Simulation summary

| Crystal | Symmetry | System | Method | Remark | Result |
|---|---|---|---|---|---|
| bare Cu(111) | - | reaction iPrOH → OiPr* + H* (by O-H scission; iPrOH = isopropanol), 0.88 nm² cell, gas at 10 Pa | transition-state theory on optB88-vdW//r2SCAN+rVV10 | r2SCAN+rVV10 missed its lab check on sticking probabilities; assumes that the H is carried off | log10 of the net rate per site in s⁻¹, ignoring competing reactions (150 °C) -4.3; log10 of the net rate per site in s⁻¹, ignoring competing reactions (250 °C) -3.3; log10 of the net rate per site in s⁻¹, ignoring competing reactions (350 °C) -2.6; log10 of the net rate per site in s⁻¹, ignoring competing reactions (450 °C) -2.1 |
| gaseous SiF2(OH) | - | name: difluoro(hydroxo)silicon | ωB97M-V//ωB97X-D3(BJ) | not checked against measurements | vertical ionization energy 9.60 eV; adiabatic ionization energy 8.11 eV; vertical electron affinity 1.35 eV; adiabatic electron affinity 2.17 eV; anion vertical detachment energy 3.01 eV |
| gaseous RuEt(CO)⁺ | - | rearranged, cation of: carbonyl(ethyl)ruthenium | ωB97M-V//ωB97X-D3(BJ) | a ground state's spin is unsure | ground-state spin multiplicity 1 |
| m-HfO2 | - | interstitial iridium atom (Ir_{i}), net spin 1 μB at charge +4 and 0 μB at charge +3 | HSE06 | an unsure charge correction; the host also self-traps holes; such energies were too low in their lab check | vertical photoionization energy (hole release from charge +4) 1.66 eV |
| gas-phase reaction Pt(MeCp)2 → Pt(MeCp) + MeCp | - | - | a collision-limit estimate on ωB97M(2)//PBE0-D3(BJ) | not checked against measurements | log10 of an upper bound on the high-pressure rate constant in s⁻¹ (200 °C) -18.7; log10 of an upper bound on the high-pressure rate constant in s⁻¹ (300 °C) -11.7; log10 of an upper bound on the high-pressure rate constant in s⁻¹ (400 °C) -6.8 |
| InGaZnO4 | P2/m | gallium–oxygen divacancy (V_{Ga}–V_{O}), with its cations ordered, on the O site with 2 Ga + 2 Zn neighbours at a mean 1.99 Å, net spin 2 μB at charge +1 and 1 μB at charge 0 | DD-r2SCAN | one charge is never the lowest (negative U); such values missed their lab check | emission width at 0 K (electron capture at charge +1) 0.51 eV |
| unpassivated, adsorbate-free Si(001) surface, 2×1 | - | reaction In (second layer) + Si (top layer) → In (top layer) + Si (second layer) (direct exchange between the top two layers; the two bonded atoms swap places directly, with no adatom or vacancy to help), 2.36 nm² cell | transition-state theory on rev-vdW-DF2//r2SCAN+rVV10 | not checked against measurements; the surface rearranged as it relaxed | log10 of the rate constant of crossing the barrier in s⁻¹ (400 °C) 7.5; log10 of the rate constant of crossing the barrier in s⁻¹ (600 °C) 8.9; log10 of the rate constant of crossing the barrier in s⁻¹ (800 °C) 9.7; log10 of the rate constant of crossing the barrier in s⁻¹ (1000 °C) 10.3 |
| (Sc, V) co-doped rutile TiO2 with 1 Sc and 1 V on Ti sites in 8 formula units | - | lowest arrangement found, stress-free, space group P1, the ideal rutile cell's axes a ≤ b | PBEsol on r2SCAN+rVV10 geometries | this method missed its lab check | optical permittivity along a 6.65; optical permittivity along b 6.61; optical permittivity along c 7.92 |
| hydroxylated ZrO2(-111) in the monoclinic phase, with 4.5 bridging OH/nm² | - | reaction O-H* + MoO2Cl2 → O-MoO2Cl* + HCl, 1.33 nm² cell, gas at 10 Pa | transition-state theory on HSE06-D3(BJ)//r2SCAN+rVV10 | not checked against measurements | Arrhenius activation energy of desorption of the gaseous product (250 °C) 0.63 eV; log10 of the rate constant of desorption of the gaseous product in s⁻¹ (250 °C) 9.3 |
| gaseous Zr(NEt2)4 | - | name: tetrakis(diethylamido)zirconium | ωB97X-D3(BJ) | - | zero-point energy 15.163 eV |
| gaseous TiCl3(OAc) | - | name: (acetato)trichlorotitanium | PBE0-D3(BJ)//ωB97X-D3(BJ) | not checked against measurements | vertical ionization energy 10.83 eV; adiabatic ionization energy 10.04 eV; vertical electron affinity 2.11 eV; adiabatic electron affinity 2.62 eV; anion vertical detachment energy 3.08 eV |
| clean (111) surface of rhodium | - | B atom (bonded to 3 C, and to 3 Rh of the surface) of intact adsorbed BMe3, coverage 1.01 per nm² | r2SCAN ΔSCF on r2SCAN+rVV10 geometries | its lab check passed, but had no case like this | core-level B 1s binding energy (from the Fermi level, calibrated to one measured line) 188.74 eV |
| shandite Ni3Pb2S2 | - | r2SCAN structure | HSE06 | - | product ρλ of resistivity and mean free path (constant mean free path, along a) 21.3 ×10⁻¹⁶ Ω m²; product ρλ of resistivity and mean free path (constant mean free path, along c) 37.5 ×10⁻¹⁶ Ω m²; product ρλ of resistivity and mean free path (constant mean free path, from the conductivity's mean over directions) 24.9 ×10⁻¹⁶ Ω m² |
| amorphous Si3N4 film surface with NH2 and NH site densities of 4.3 and 4.3 nm⁻², respectively | - | reaction [C2H3O2]* + Ti(NMe2)4 → NMe2* + [C2H3O2]Ti(NMe2)3 (Ti(NMe2)4 = tetrakis(dimethylamido)titanium) at a full inhibitor layer of acetic acid (bound by AcOH + NH2* → C2H3O2* + NH3; 4.3 per nm²), 1.16 nm² cell | rev-vdW-DF2//r2SCAN+rVV10 | not checked against measurements; its edge-sharing tetrahedra may be unusually reactive; one patch of a glass that a learned potential made; the slab has a lower form | transition-state energy (relative to the separated reactants) 2.33 eV; activation barrier (from the adsorbed state) 3.05 eV; reaction energy (from the separated reactants to the adsorbed products) 0.79 eV; reaction energy (from the separated reactants to the separated products) -0.41 eV |
| H2O adsorbed on Ir(111) | - | - | optB88-vdW//rev-vdW-DF2 | the same calculation in rev-vdW-DF2 missed its lab check | adsorption energy (negative if bound) -0.52 eV |
| dissociation of adsorbed MoOCl4 into adsorbed MoCl4 and O on Mo(110) | - | - | optB88-vdW//rev-vdW-DF2 | this method puts whole depositions too far uphill | reaction energy (each species adsorbed separately) -1.22 eV |
| 4H-SiC | - | carbon self-interstitial (C_{i}), 4H polytype, charge -2, C1 symmetry, local vibrational mode: the 2nd highest of 2 | r2SCAN | - | isotope shift of the harmonic wavenumber (¹³C in place of ¹²C at the defect's C) -12.0 cm-1; isotope shift of the harmonic wavenumber (¹³C in place of ¹²C at a C 1.47 Å from the defect's C) -16.8 cm-1 |
| amorphous In-Ga-Zn oxide (In:Ga:Zn = 2:1:3) | - | Zn atom (neighbours O at 1.96, 1.97, 1.97 and 1.98 Å; nearest metal Zn at 2.72 Å), defect-free, quenched sample 1 | r2SCAN ΔSCF | not checked against measurements; a learned potential made the glass | core-level Zn 2p binding-energy shift (relative to its element's mean in the defect-free film) 0.12 eV |
| threefold-coordinated Si with two C and one N neighbours and an unpaired dangling bond, near the nitrided SiO2/4H-SiC(11-20) interface | - | 0.6 Å into the 4H-SiC from interface 1, total charge 0, reaction: Si• + HF → Si-F + H | r2SCAN | one path at one site in one model; not checked against measurements | forward barrier 0.73 eV |
| a 6-atom Cu cluster on bare cubic TaN(100), distorted | - | unreacted with the surface | PBEsol | the same calculation in r2SCAN+rVV10 missed its lab check; a soft, vacancy-free slab, unlike the real crystal; the flat form isn't level | energy of the heaped or upright form less the flat-lying form -0.13 eV |
| amorphous indium gallium oxide with an atomic In:Ga ratio of 3:1 | - | O atom (bonded to 3 In and 1 Ga; 3.27 Å from the defect) at interstitial H (charge +1; as a hydroxyl; nearest metals In at 2.6 Å, In at 2.6 Å, Ga at 2.8 Å, In at 2.8 Å and In at 3.2 Å) | r2SCAN | not checked against measurements; a learned potential made the glass; includes a lasting rearrangement of the glass; without the cell's charged background, about 0.2 eV higher per unit of positive charge; with the core hole its sign may differ | initial-state O 1s binding-energy shift (relative to its element's mean in the defect-free film) 0.40 eV; initial-state O 1s binding-energy shift (relative to the same atom without the defect) 0.39 eV |
| unsupported (001) thin film of I41/amd anatase TiO2 with a thickness of 2 metal-atom layers | - | bare | HSE06 on r2SCAN+rVV10 geometries | not checked against measurements; these methods wrongly put other TiO2 phases below rutile | energy relative to the bulk rutile (P42/mnm) phase 844.0 meV per cation; energy of the crystal that it was cut from relative to the bulk rutile (P42/mnm) phase -91.7 meV per cation |
| gas-phase reaction MoOF4 + SiH3NHSiH3 → Mo(N(SiH3)2)(OH)F4 | - | second reactant: a molecular model of an imide bridge; surface modeled: silicon nitride | ωB97M-V//ωB97X-D3(BJ) | not checked against measurements | reaction enthalpy at 298 K 59.9 kJ/mol; Gibbs energy of reaction at 100 °C and 1 bar 124.8 kJ/mol; Gibbs energy of reaction at 200 °C and 1 bar 142.1 kJ/mol; Gibbs energy of reaction at 300 °C and 1 bar 159.2 kJ/mol; Gibbs energy of reaction at 400 °C and 1 bar 176.0 kJ/mol |
| gaseous BBr2I⁺ | - | doublet, cation of: dibromoiodoborane | ωB97X-D3(BJ) | - | Hirshfeld charge on the B atom 0.12 e; least positive Hirshfeld charge on one Br atom 0.16 e; most positive Hirshfeld charge on one Br atom 0.22 e; Hirshfeld charge on the I atom 0.51 e; Hirshfeld spin population on the B atom 0.01; lowest Hirshfeld spin population on one Br atom 0.00 |
| P21/c monoclinic phase of HfO2 with Gd dopants on 12.5% of cation sites and Nb co-dopants on 12.5% | - | stress-free, one quasi-random Hf24Gd4Nb4O64 cell | r2SCAN+rVV10 | not checked against measurements | Hill bulk modulus 159 GPa; Hill shear modulus 93 GPa |
| the reaction TiF4* + Si* → TiF3* + SiF* on Si-terminated C54-TiSi2(111) | - | - | harmonic transition-state theory on r2SCAN+rVV10//rev-vdW-DF2 | the same calculation in rev-vdW-DF2 missed its lab check on barriers; the saddle is only one stage's, and another may be higher; DFT didn't follow the whole path | log10 of the backward rate constant in s⁻¹ (300 °C, per site at unit coverages) 6.2 |
| [Ge(C3H2O4)(OH)4]²⁻ in aqueous solution | - | trigonal bipyramidal, singlet, ligand bound by 1 carboxyl O; ligand, in any protonation state: malonate | ωB97M-V/SMD//B3LYP-D4 with no outer waters | - | intrinsic atomic orbital charge on Ge 1.71 e; intrinsic atomic orbital charge on the malonate ligand -1.60 e; mean intrinsic atomic orbital charge per hydroxide ligand -0.53 e; intrinsic atomic orbital charge on the most positive H 0.402 e |
| bare ruthenium(0001) | - | (cyclopentadienyl)tris(dimethylamido)hafnium adsorbed on a full inhibitor layer of pivalic acid (bound by tBuCOOH → C5H9O2* + ½ H2; 3.8 per nm²), less one molecule per cell,, 1.57 nm² cell, gas at 10 Pa | transition-state theory on rev-vdW-DF2//r2SCAN+rVV10 | not checked against measurements; with estimated vibrations | log10 of the equilibrium fractional coverage by the intact molecule, ignoring reactions (250 °C) -10.2 |
| OH-terminated amorphous SiO2 (4.1 OH nm⁻²) | - | reaction O-[C3H9Si]* + RuCpEt(CO)2 → O-Ru(C5H5)(CO)2* + [C3H9Si]Et (RuCpEt(CO)2 = dicarbonyl(cyclopentadienyl)(ethyl)ruthenium) at a full inhibitor layer of (dimethylamino)trimethylsilane (bound by SiMe3(NMe2) + H* → SiC3H9* + C2H7N; 2.8 per nm²), less one molecule per cell,, 1.45 nm² cell, gas at 10 Pa | transition-state theory on rev-vdW-DF2//r2SCAN+rVV10 | not checked against measurements; from a constrained structure, not a true saddle; one patch of a glass that a learned potential made; the slab has a lower form; with estimated vibrations | log10 of the rate constant of the reaction from the adsorbed state in s⁻¹ (250 °C) -36.9 |
| gaseous WCl5(OEt) | - | name: pentachloro(ethoxo)tungsten | binary-encounter-Bethe (BEB) theory on Hartree-Fock orbitals with an ωB97M-V threshold | not checked against measurements; Hartree-Fock's electronic state may differ from DFT's | total electron-impact ionization cross section at 100 eV 24.2 Å²; total electron-impact ionization cross section at 200 eV 19.3 Å²; total electron-impact ionization cross section at 500 eV 11.3 Å²; total electron-impact ionization cross section at 1000 eV 6.86 Å² |
| α-Al2O3 | R-3c | P on Al's site, charge +2, atom: Al with 6 O at 1.81 to 2.03 Å, 2.7 Å from the defect | r2SCAN | - | Bader charge of Al (ground state) 2.51 e; change in the Bader charge of Al (from the perfect crystal) 0.00 e |
| amorphous oxide with a metal composition of In:Ga:Zn = 1:2:1 | - | O atom (bonded to 1 In and 3 Zn; 2.93 Å from the defect) at an O vacancy (charge 0; the missing O was bonded to 1 In, 2 Ga and 1 Zn; nearest metals Ga at 1.6 Å, In at 1.7 Å, Ga at 2.1 Å, Zn at 2.5 Å and Zn at 3.6 Å) | r2SCAN | not checked against measurements; a learned potential made the glass; with the core hole its sign may differ | initial-state O 1s binding-energy shift (relative to its element's mean in the defect-free film) -0.20 eV; initial-state O 1s binding-energy shift (relative to the same atom without the defect) -0.09 eV |